Calculated properties

1. germanium (Ge) (space group Fd-3m, no. 227), ordered alloy formed by replacing 1 out of every 16 Ge atoms with Mg, Ge15Mg (F-43m), uncharged cell, stretched in the [111] direction with all other strains free to relax: DFT-r2SCAN E_strain at tensile strain ε = 15% 130.7 meV per atom, E_strain at tensile strain ε = 17.5% 170.6 meV per atom, E_strain at tensile strain ε = 20% 210.7 meV per atom
2. vanadium trialuminide (VAl3) (space group I4/mmm, no. 139), D0₂₂, uniaxial tension along [100], other stresses relaxed: DFT-r2SCAN (remark: run without spin, though a magnetic state lies lower at the highest stress; past the first instability in r2SCAN) E_strain at tensile strain ε = 13.8% 147.3 meV per atom, E_strain at tensile strain ε = 15% 170.5 meV per atom, E_strain at tensile strain ε = 15.6% 181.8 meV per atom, E_strain at tensile strain ε = 16.2% 192.4 meV per atom, E_strain at tensile strain ε = 17.5% 188.7 meV per atom
3. lithium fluoride (LiF) (space group Fm-3m, no. 225), under uniaxial tension along [111], all other stress components relaxed: DFT-r2SCAN (remark: past the first instability in r2SCAN) E_strain at tensile strain ε = 32.5% 324.7 meV per atom, E_strain at tensile strain ε = 35% 369.0 meV per atom, E_strain at tensile strain ε = 37.5% 415.1 meV per atom, E_strain at tensile strain ε = 40% 462.8 meV per atom, E_strain at tensile strain ε = 42.5% 511.7 meV per atom, E_strain at tensile strain ε = 45% 561.7 meV per atom
4. gallium arsenide (GaAs) (space group F-43m, no. 216), ordered alloy formed by replacing 1 out of every 8 As atoms with P, cell formula Ga8As7P, SG F-43m, charge 0, shear plane (111), shear direction [11-2], other σ_ij = 0: DFT-r2SCAN E_strain at shear strain γ = 42% 292.9 meV per atom, E_strain at shear strain γ = 45.5% 325.1 meV per atom, E_strain at shear strain γ = 49% 356.0 meV per atom
5. titanium aluminide (TiAl) (space group P4/mmm, no. 123), L1₀ lattice, pulled along [110], remaining stresses relaxed: DFT-r2SCAN (remark: past the first instability in r2SCAN) E_strain at tensile strain ε = 16.2% 120.6 meV per atom, E_strain at tensile strain ε = 17.5% 131.4 meV per atom
6. gallium oxide (Ga2O3) (space group C2/m, no. 12), prototype: β-Ga2O3, cell: b < c < a, beta = 104°, uniaxial strain ⊥ (010), lateral cell vectors fixed: DFT-r2SCAN (remark: past the first instability in r2SCAN) E_strain at tensile strain ε = 27% 454.6 meV per atom
7. Pd (space group Fm-3m), in tension along [111], other stresses relaxed: DFT-r2SCAN (remark: a lower, probably false magnetic state was set aside; past the first instability in r2SCAN) E_strain at tensile strain ε = 10% 68.7 meV per atom, E_strain at tensile strain ε = 12.5% 103.6 meV per atom, E_strain at tensile strain ε = 15% 143.3 meV per atom, E_strain at tensile strain ε = 17.5% 186.6 meV per atom, E_strain at tensile strain ε = 18.8% 209.3 meV per atom, E_strain at tensile strain ε = 20% 232.6 meV per atom
8. cobalt aluminide (CoAl) (space group Pm-3m, no. 221), (110)[1-11] shear loading, all other σ_ij = 0: DFT-r2SCAN (remark: run without spin, though a magnetic state lies lower at the highest stress) E_strain at shear strain γ = 1.4% 0.8 meV per atom, E_strain at shear strain γ = 3.5% 5.2 meV per atom, E_strain at shear strain γ = 7% 19.7 meV per atom, E_strain at shear strain γ = 10.5% 42.0 meV per atom, E_strain at shear strain γ = 14% 70.5 meV per atom, E_strain at shear strain γ = 17.5% 103.7 meV per atom
9. aluminum nitride (AlN) (space group F-43m, no. 216), under uniaxial tension along [111], all other stress components relaxed: DFT-r2SCAN E_strain at tensile strain ε = 1% 1.4 meV per atom, E_strain at tensile strain ε = 2.5% 8.9 meV per atom, E_strain at tensile strain ε = 5% 35.0 meV per atom, E_strain at tensile strain ε = 7.5% 76.5 meV per atom, E_strain at tensile strain ε = 10% 130.8 meV per atom, E_strain at tensile strain ε = 12.5% 194.5 meV per atom
10. beryllium oxide (BeO) (space group P6_3mc, no. 186), WZ, (0001)[1-100] shear loading, other σ_ij = 0: DFT-r2SCAN E_strain at shear strain γ = 1.4% 0.6 meV per atom, E_strain at shear strain γ = 3.5% 3.8 meV per atom, E_strain at shear strain γ = 7% 15.2 meV per atom, E_strain at shear strain γ = 10.5% 33.7 meV per atom, E_strain at shear strain γ = 14% 58.7 meV per atom, E_strain at shear strain γ = 17.5% 89.3 meV per atom
11. tin (Sn) (space group I4_1/amd, no. 141), β-Sn structure, uniaxial tension along [001], other stress components relaxed: DFT-r2SCAN E_strain at tensile strain ε = 1% 0.6 meV per atom, E_strain at tensile strain ε = 2.5% 3.6 meV per atom
12. indium phosphide (InP) (space group F-43m, no. 216), ordered alloy formed by replacing 1 out of every 8 In atoms with Sn, cell formula In7SnP8, SG F-43m, charge 0, shear plane (111), shear direction [11-2], other σ_ij = 0: DFT-r2SCAN E_strain at shear strain γ = 21% 47.2 meV per atom, E_strain at shear strain γ = 24.5% 62.7 meV per atom, E_strain at shear strain γ = 28% 80.1 meV per atom, E_strain at shear strain γ = 31.5% 98.7 meV per atom, E_strain at shear strain γ = 35% 118.2 meV per atom, E_strain at shear strain γ = 38.5% 138.2 meV per atom
13. zirconia (ZrO2) (space group P4_2/nmc, no. 137), tetragonal phase, tensile loading in the [100] direction, all other stress components relaxed: DFT-r2SCAN (remark: past the first instability in r2SCAN) E_strain at tensile strain ε = 17.5% 170.5 meV per atom, E_strain at tensile strain ε = 20% 208.9 meV per atom, E_strain at tensile strain ε = 22.5% 249.6 meV per atom, E_strain at tensile strain ε = 25% 292.7 meV per atom, E_strain at tensile strain ε = 27.5% 337.8 meV per atom, E_strain at tensile strain ε = 30% 384.3 meV per atom
14. disilicon dinitride oxide (Si2N2O) (space group Cmc2_1, no. 36), sinoite-type, c < b < a setting, (100)[001] shear, all other stress components relaxed: DFT-r2SCAN E_strain at shear strain γ = 1.4% 0.5 meV per atom, E_strain at shear strain γ = 3.5% 2.9 meV per atom, E_strain at shear strain γ = 7% 11.7 meV per atom, E_strain at shear strain γ = 10.5% 26.3 meV per atom, E_strain at shear strain γ = 14% 46.9 meV per atom, E_strain at shear strain γ = 17.5% 73.6 meV per atom
15. ruthenium (Ru) (space group P6_3/mmc, no. 194), ordered alloy formed by replacing 1 out of every 16 Ru atoms with Mg, Ru15Mg (P-6m2), uncharged cell, stretched in the [0001] direction with all other strains free to relax: DFT-r2SCAN (remark: run without spin, though a magnetic state lies lower at the highest stress) E_strain at tensile strain ε = 1% 1.9 meV per atom, E_strain at tensile strain ε = 2.5% 11.8 meV per atom, E_strain at tensile strain ε = 5% 44.5 meV per atom, E_strain at tensile strain ε = 7.5% 92.8 meV per atom, E_strain at tensile strain ε = 10% 150.5 meV per atom, E_strain at tensile strain ε = 12.5% 211.9 meV per atom
16. aluminum arsenide (AlAs) (space group F-43m, no. 216), uniaxial strain ε_zz, z ⊥ (100), ε_xx = ε_yy = ε_xy = 0: DFT-r2SCAN E_strain at tensile strain ε = 18% 240.0 meV per atom, E_strain at tensile strain ε = 21% 318.6 meV per atom, E_strain at tensile strain ε = 24% 405.2 meV per atom, E_strain at tensile strain ε = 27% 498.5 meV per atom, E_strain at tensile strain ε = 30% 597.4 meV per atom, E_strain at tensile strain ε = 33% 700.4 meV per atom
17. zirconium diboride (ZrB2) (space group P6/mmm, no. 191), AlB2-type, uniaxial tension along [0001], other stress components relaxed: DFT-r2SCAN E_strain at tensile strain ε = 15% 223.9 meV per atom, E_strain at tensile strain ε = 17.5% 291.1 meV per atom, E_strain at tensile strain ε = 20% 363.3 meV per atom, E_strain at tensile strain ε = 22.5% 439.7 meV per atom, E_strain at tensile strain ε = 25% 519.2 meV per atom, E_strain at tensile strain ε = 27.5% 600.6 meV per atom
18. IrAl3 (space group P6_3/mmc, no. 194), Na3As-type crystal, [-12-10] shear loading on (0001), cell otherwise free to relax: DFT-r2SCAN (remark: past the first instability in r2SCAN) E_strain at shear strain γ = 21% 113.2 meV per atom, E_strain at shear strain γ = 24.5% 146.2 meV per atom, E_strain at shear strain γ = 28% 180.4 meV per atom, E_strain at shear strain γ = 31.5% 214.5 meV per atom, E_strain at shear strain γ = 35% 245.2 meV per atom
19. platinum silicide (PtSi) (space group Pnma, no. 62), MnP prototype, b < a < c setting, [010] tensile loading, other stresses relaxed to zero: DFT-r2SCAN (remark: in r2SCAN the structure is unstable, or nearly so, even before it's strained) E_strain at tensile strain ε = 15% 155.1 meV per atom, E_strain at tensile strain ε = 16.2% 175.5 meV per atom, E_strain at tensile strain ε = 17.5% 194.7 meV per atom
20. ZrS2 (space group P-3m1), 1T polytype, in shear on (0001) along [1-100], other stresses relaxed: r²SCAN+rVV10 (remark: the indices depend on the axes' setting, which may be turned 180° about c from the usual one) E_strain at shear strain γ = 1.4% 0.1 meV per atom, E_strain at shear strain γ = 3.5% 0.8 meV per atom, E_strain at shear strain γ = 7% 2.6 meV per atom, E_strain at shear strain γ = 8.8% 3.7 meV per atom, E_strain at shear strain γ = 10.5% 4.8 meV per atom, E_strain at shear strain γ = 14% 6.7 meV per atom
21. RuAl (space group Pm-3m), in tension along [210], other stresses relaxed: DFT-r2SCAN E_strain at tensile strain ε = 15% 193.8 meV per atom
22. Ni3Si (space group Pm-3m), L12 structure, in tension along [111], other stresses relaxed: DFT-r2SCAN (remark: past the first instability in r2SCAN) E_strain at tensile strain ε = 10% 95.0 meV per atom, E_strain at tensile strain ε = 12.5% 138.9 meV per atom, E_strain at tensile strain ε = 15% 187.1 meV per atom, E_strain at tensile strain ε = 17.5% 237.9 meV per atom, E_strain at tensile strain ε = 20% 289.7 meV per atom, E_strain at tensile strain ε = 22.5% 342.0 meV per atom
23. BP (space group F-43m), in tension along [100], other stresses relaxed: DFT-r2SCAN E_strain at tensile strain ε = 15% 258.2 meV per atom, E_strain at tensile strain ε = 17.5% 345.4 meV per atom, E_strain at tensile strain ε = 20% 442.6 meV per atom, E_strain at tensile strain ε = 22.5% 549.0 meV per atom, E_strain at tensile strain ε = 25% 663.3 meV per atom, E_strain at tensile strain ε = 27.5% 784.4 meV per atom
24. zirconium nitride (ZrN) (space group Fm-3m, no. 225), (110) biaxial tension, equal in-plane strains, zero out-of-plane normal stress: DFT-r2SCAN (remark: past the first instability in r2SCAN) strain energy E_s at biaxial strain ε = 22% 1211.7 meV per atom, strain energy E_s at biaxial strain ε = 24% 1383.1 meV per atom, strain energy E_s at biaxial strain ε = 26% 1558.0 meV per atom, strain energy E_s at biaxial strain ε = 28% 1734.5 meV per atom, strain energy E_s at biaxial strain ε = 30% 1910.4 meV per atom